* rearranged form of amorphous SiO2 with F, one impact of a neutral 15 eV Ar atom, incident along the normal, aimed at a point 0.1 Å from the highest Si atom, on a line that passes 0.89 Å from F 0.8 Å above the top and 0.10 Å from Si 0.4 Å below the top, slab at 0 K, depths below the host's highest atom, negative above it: r2SCAN molecular dynamics (remark: one trajectory, not a mean; a learned potential made the glass) nearest-neighbor distance of the projectile at t = 89.9 fs 3.02 angstrom, nearest-neighbor distance of the projectile at t = 110.9 fs 3.44 angstrom
* Si(100)-(2×1), with one Br on each dimer atom, one impact of a neutral 50 eV Ar atom, incident at 75° from the normal, on a line that passes 1.68 Å from Br 2.1 Å above the top and 0.29 Å from Br 2.1 Å above the top, slab at 0 K, depths below the host's highest atom, negative above it: r2SCAN molecular dynamics (remark: one trajectory, not a mean) nearest-neighbor distance of the projectile at t = 124.9 fs 4.13 angstrom
* bare W(100) slab, one impact of a neutral 8 eV He atom, perpendicular impact on a slab at 0 K, lateral offsets of 0.55 Å from an uppermost W and 1.49 Å from W lying 1.5 Å below the top, depth positive below the highest host atom: r2SCAN molecular dynamics (remark: one trajectory, not a mean) nearest-neighbor distance of the projectile at t = 20.4 fs 2.13 angstrom, nearest-neighbor distance of the projectile at t = 24 fs 2.61 angstrom, nearest-neighbor distance of the projectile at t = 27.4 fs 2.95 angstrom, nearest-neighbor distance of the projectile at t = 30.9 fs 3.38 angstrom, nearest-neighbor distance of the projectile at t = 34.3 fs 3.67 angstrom
* fluorinated m-HfO2(-111) slab with F coverage of 18.3 nm⁻², one impact of a neutral 25 eV F atom, incident at 90° to the surface plane, undeflected path 1.14 Å from F and 1.30 Å from Hf, respectively 1.0 Å above and 0.5 Å below the highest host atom, depth positive below that atom, target temperature 0 K: r2SCAN molecular dynamics (remark: one trajectory, not a mean) nearest-neighbor distance of the projectile at t = 26.7 fs 1.61 angstrom, nearest-neighbor distance of the projectile at t = 32.2 fs 1.75 angstrom, nearest-neighbor distance of the projectile at t = 39.6 fs 1.35 angstrom, nearest-neighbor distance of the projectile at t = 93.7 fs 2.05 angstrom, nearest-neighbor distance of the projectile at t = 177.8 fs 1.97 angstrom, nearest-neighbor distance of the projectile at t = 239.6 fs 2.08 angstrom
* bare Pt(111), one impact of a neutral 6.8 eV Xe atom, incident at 45° from the normal, on a line that passes 0.92 Å from Pt at the top and 1.05 Å from Pt at the top, slab at 0 K, depths below the host's highest atom, negative above it: r2SCAN molecular dynamics (remark: one trajectory, not a mean) nearest-neighbor distance of the projectile at t = 123.1 fs 2.12 angstrom, nearest-neighbor distance of the projectile at t = 140.4 fs 2.38 angstrom, nearest-neighbor distance of the projectile at t = 199.7 fs 3.55 angstrom, nearest-neighbor distance of the projectile at t = 228.5 fs 3.72 angstrom, nearest-neighbor distance of the projectile at t = 257.2 fs 3.99 angstrom, nearest-neighbor distance of the projectile at t = 315.1 fs 4.79 angstrom
* bare Mo(110), one impact of a neutral 25 eV Ar atom, incident along the normal, aimed at a point 0.1 Å from the middle of the widest gap between the top atoms, on a line that passes 1.56 Å from Mo at the top and 1.72 Å from Mo at the top, slab at 0 K, depths below the host's highest atom, negative above it: r2SCAN molecular dynamics (remark: one trajectory, not a mean) nearest-neighbor distance of the projectile at t = 1.2 fs 4.22 angstrom, nearest-neighbor distance of the projectile at t = 7.1 fs 3.62 angstrom, nearest-neighbor distance of the projectile at t = 13 fs 3.05 angstrom, nearest-neighbor distance of the projectile at t = 19 fs 2.51 angstrom, nearest-neighbor distance of the projectile at t = 25.3 fs 2.06 angstrom, nearest-neighbor distance of the projectile at t = 32.8 fs 1.80 angstrom